an O vacancy holding one H in amorphous InGaZnO4, charge 0, with H bonded to Zn at 1.68 Å, In at 1.98 Å, and 2.41 Å from the nearest O | r2SCAN meta-GGA (remark: a learned potential made the glass) | Bader charge on H: -0.45 e
Cu Σ5 (001) twist GB (fcc) with Ti, one solute atom per 0.64 nm² | r2SCAN meta-GGA (remark: this method missed its lab check) | energy change on moving the solute from a substitutional site in bulk Cu to the most stable segregation site: -0.30 eV
amorphous silicon oxycarbide with 9% C and no H (modelled as Si42C10O64), reaction Si-C + HF → Si-F + H-C of one molecule with one Si-C bond, at one 1.89 Å bond picked as typical, with the attacked Si bonded to 2 O and 2 C, and the leaving C to 4 Si at angles of 84°, 103° and 112° to the bond | PBE0-D3(BJ) on r²SCAN+rVV10 geometries (remark: the glass is a bond-switching model) | calculated Γ-point band gap of the cell before the molecule is introduced: 6.84 eV | calculated Γ–Γ gap of the periodic cell at the reactant-complex geometry: 6.82 eV | calculated gamma-point energy gap of the simulation cell at the TS geometry: 6.57 eV | calculated cell bandgap at the Γ point after the reaction: 6.80 eV
Ru(0001) (clean surface), full inhibitor layer of trichloro(propyl)silane (bound by Si(nPr)Cl3 → SiC3H7Cl* + 2 Cl*), 1.57 nm² cell, 1.3 molecules per nm² | RPBE//r²SCAN+rVV10 (remark: r2SCAN+rVV10 missed its lab check on layers' densities and losses; the first product reacted further) | average reaction energy per molecule: -1.59 eV | reaction energy for reinstating the most weakly bound molecule in the layer: -1.55 eV
gaseous HfH(iPr)3, name: hydridotriisopropylhafnium | r²SCAN-D4//ωB97X-D3(BJ) (remark: not checked against measurements; the ion is at best metastable) | EA_adiab: -0.11 eV | anion vertical detachment energy: 0.55 eV
perovskite-type SrTiO3/LaScO3 superlattice with (111) interfaces, 1 and 1 cation planes in turn, stress-free, space group Pc, pseudocubic axes a ≤ b ≤ c, single domain at 0 K and fixed strain | DFT (PBEsol) (remark: the same calculation in r2SCAN+rVV10 missed its lab check; the cell is polar, so this may be a frozen ferroelectric's response; omits the quantum motion that keeps real SrTiO3 non-polar) | finite-field dielectric constant along the stacking direction between ±1 MV/cm: 45.1 | polarization induced by 1 MV/cm (normal to the layers, in the stiffer sense): 3.89 μC/cm² | energy density stored at 1 MV/cm (normal to the layers, in the stiffer sense): 1.93 J/cm³ | polarization induced by 1 MV/cm (normal to the layers, in the softer sense): 3.92 μC/cm² | energy density stored at 1 MV/cm (normal to the layers, in the softer sense): 1.95 J/cm³
the reaction RuF4* → RuF3* + F* on Al-terminated RuAl(100) | harmonic transition-state theory on rev-vdW-DF2 (remark: this method missed its lab check on barriers; further bonds break past the saddle) | log10 k_f(200 °C) in s⁻¹: 6.9 | log10 k_f(300 °C) in s⁻¹: 8.1 | log10 k_f(400 °C) in s⁻¹: 8.9 | log₁₀(k_−1/s⁻¹), reverse step, per site with θ = 1 for each reacting adsorbate, T = 300 °C: 8.4
Li_i in amorphous SnO2, charge +1, Fermi level at mid-gap, mean over cells' lowest sites | HSE06 on r²SCAN geometries (remark: not checked against measurements; a learned potential made the glass) | solution energy relative to an isolated Li atom: -6.21 eV